HSE06 gives Rb2SO2F4 (I4/mmm) a bulk modulus B0 of 19 GPa.
HSE06 gives ordered Sr1.5Ca0.5Zn (P4/mmm, #123) a bulk modulus B0 of 19 GPa.
PBEsol gives ZrAuAg2 (I4/mmm, #139) a bulk modulus B0 of 143 GPa.
HSE06 gives Zr2InZn (P4/mmm, #123) a bulk modulus B0 of 102 GPa.
PET-OMat-S (machine-learned potential) gives NbPtGa (F-43m, #216) a bulk modulus B0 of 156 GPa.
PET-OMat-S (machine-learned potential) predicts that Rb2K2CdBi2 (R-3m, #166) has a bulk modulus B0 of 10 GPa.
PET-MAD-S 1.6 (machine-learned potential) gives Ta4WNb (P4/mmm, #123) a bulk modulus B0 of 143 GPa.
LDA predicts that YAgTe2 (P-3m1, #164) has a bulk modulus B0 of 65 GPa.
PET-OMAD-S (machine-learned potential) gives RbInS2 (I4/mcm, #140) a bulk modulus B0 of 24 GPa.
PET-MAD-S 1.6+D3(BJ) (machine-learned potential) gives AgCd2AlTe4 (I-42m, #121) a bulk modulus B0 of 44 GPa.
PBEsol predicts that CaYPd4Mg2 (P-6m2, #187) has a bulk modulus B0 of 80 GPa.
PET-OMAD-S (machine-learned potential) gives Zr3VC4 (Cmmm) a bulk modulus B0 of 234 GPa.
PET-OMat-S (machine-learned potential) gives In2Ga4P3Sb3 (P3m1, #156) a bulk modulus B0 of 52 GPa.
PBEsol predicts that HfTaTi2N4 (Pmm2, #25) has a bulk modulus B0 of 301 GPa.
PET-OMat-S (machine-learned potential) predicts that RbMgP (P4/nmm, #129) has a bulk modulus B0 of 24 GPa.
SevenNet-l3i5 (machine-learned potential) gives LuSbO4 (C2/c) a bulk modulus B0 of 146 GPa.